an In vacancy near the interface of Al2O3 on cation-terminated In0.5Ga0.5As(001), 9.3 Å into the In0.5Ga0.5As from interface 2, the lower cation-terminated (001) face of In0.5Ga0.5As against Al2O3, at a site bonded to 4 As by DFT-HSE06 (remark: one site in one model; a metastable level; this method missed its lab check) => vertical charge transition level above the In0.5Ga0.5As VBM (charge -1 → -2) 0.55 eV, structural relaxation energy after vertical charging, q = -1 to q = -2 0.20 eV, vertical charge transition level above the In0.5Ga0.5As VBM (charge -2 → -1) 0.17 eV, structural relaxation energy after vertical charging, q = -2 to q = -1 0.19 eV, ΔQ (-1/-2) 4.1 amu^½ Å